Calculated properties

[optB86b-vdW] tetragonal actinium oxybromide (AcOBr) [P4/nmm]: formation energy = -3.14 eV/atom
[r²SCAN+U] monoclinic CuMoF8 [P21]: formation energy = -2.32 eV/atom
[PBE0] CsRb3Cl4 [Im-3m]: formation energy = -2.04 eV/atom
[r²SCAN+rVV10] tetragonal InGa4BiSb4 [I-4]: formation energy = -0.16 eV/atom
[r2SCAN] monoclinic K2PbCoO4 [C2]: formation energy = -1.37 eV/atom
[r²SCANh] monoclinic Ba2(SeO3)(SeO4) [Pm]: formation energy = -1.95 eV/atom
[r²SCAN+D3] rhombohedral (H3O)SiH3F2 [R3]: formation energy = -1.08 eV/atom
[r2SCAN] rhombohedral AgPdF3 [R-3c]: formation energy = -1.32 eV/atom
[r²SCAN+U] triclinic Cs3Fe5O10 [P1]: formation energy = -1.53 eV/atom
[r2SCAN] tetragonal ScCoIrGa4 [P4/mmm]: formation energy = -0.54 eV/atom
[r2SCAN] 6H-perovskite Ba3FeRu2O9: formation energy = -2.16 eV/atom
[r²SCAN+rVV10] monoclinic TaOI2 [C2/m]: formation energy = -1.45 eV/atom
[r2SCAN] orthorhombic PbSnF8 [Cmmm]: formation energy = -2.33 eV/atom
[PBE] orthorhombic Y3FeC [Cmcm]: formation energy = -0.02 eV/atom
[r²SCAN+U] tetragonal BeFeF4 [I-4]: formation energy = -2.89 eV/atom
[r2SCAN] orthorhombic Rb2HgS2 [Ibam]: formation energy = -0.96 eV/atom
[r2SCAN] rhombohedral zirconium vanadate (ZrV2O7) [R-3]: formation energy = -2.89 eV/atom
[r²SCAN+U] triclinic CoSeO3·H2O [P-1]: formation energy = -1.08 eV/atom
[PBE] tetragonal ordered W0.5Mo0.5B [I41md]: formation energy = -0.45 eV/atom
[r2SCAN] rhombohedral KCuTi2S4 [R-3m]: formation energy = -1.31 eV/atom
[r²SCAN+D4] orthorhombic C3H3S2I [Cmcm]: formation energy = 0.07 eV/atom
[r²SCAN+rVV10] monoclinic Tl3O3F [Pm]: formation energy = -1.01 eV/atom
[r²SCAN+rVV10] rhombohedral CsBrF2 [R-3m]: formation energy = -1.95 eV/atom
[r2SCAN] Sc2Cr4Al3C3 [C2/m], no spin: formation energy = -0.36 eV/atom